Crystal	Case	Theory	Remark	Cd 3d core-level shift relative to the perfect crystal [eV]
cubic cadmium telluride	vacancy–vacancy defect pair (Vac_Te–Vac_Cd), charge 0, atom: Cd with 3 Te at 2.76 to 2.78 Å, 3.5 Å from the defect	HSE06 ΔSCF on r2SCAN geometries	such values missed their lab check, which had only other elements	0.56